* the reaction C2H4* → 2 CH2* on Ru(10-15): r²SCAN+rVV10//rev-vdW-DF2 (remark: the same calculation in rev-vdW-DF2 missed its lab check) activation barrier from the adsorbed reactant 1.16 eV, energy of the transition state relative to the gas-phase reactant -0.87 eV
* the reaction NH3* → NH2* + H* on Mo(110) precovered with 1.8 CH2CHCH2 per nm², 1.12 nm² cell: r²SCAN+rVV10//rev-vdW-DF2 (remark: the same calculation in rev-vdW-DF2 missed its lab check on clean surfaces' barriers) activation barrier from the adsorbed reactant 0.67 eV, reverse activation barrier from the separately adsorbed products 1.75 eV, energy of the transition state less that on the clean surface, both relative to the gas 0.05 eV